Compound; Case; Functional; Remark; Result
OSG (SiCOH) with two methyl groups per three Si atoms (modeled as Si27C18O45H54); reaction Si-O + HBr → Si-Br + H-O of one molecule with one Si-O bond, TS, one representative site with initial d(Si–O) = 1.61 Å and ∠Si–O–Si = 145°, attacked Si neighbors 4 O, leaving O neighbors 2 Si; r2SCAN+rVV10; the glass is a bond-switching model; "net Bader charge of the silicon atom under attack 3.14 e; QTAIM charge of the leaving O atom -1.51 e; Bader charge q of the Br from the incoming molecule -0.67 e; Bader charge on the transferred H atom 0.65 e"
hydrogenated a-SiCN containing 39 atom % H (Si36N22C28H54 supercell); reaction Si-CH3 + H2S → Si-SH + CH4 of one molecule with one Si-CH3 bond, at one 1.88 Å bond picked for a low transition state, with the attacked Si bonded to 1 N and 3 C, and the leaving C to 3 H and 1 Si at angles of 106°, 112° and 116° to the bond, before the molecule comes; r2SCAN+rVV10; the glass is a bond-switching model; "net Bader charge of the silicon atom under attack 2.85 e; QTAIM charge of the leaving C atom -0.73 e"
Si40C44H60 model of a-SiC:H at 42 at% H; reaction Si-Si + HCl → Si-Cl + H-Si of one molecule with one Si-Si bond, at one 2.4 Å bond picked as typical, with the attacked Si bonded to 1 H, 1 C and 2 Si, and the leaving Si to 3 C and 1 Si at angles of 89°, 111° and 119° to the bond, at the transition state; r2SCAN+rVV10; "the glass is a bond-switching model; other bonds change too; the highest of 2 saddles"; "net Bader charge of the silicon atom under attack 1.89 e; QTAIM charge of the leaving Si atom 2.68 e; Bader charge q of the Cl from the incoming molecule -0.68 e; Bader charge on the transferred H atom -0.72 e"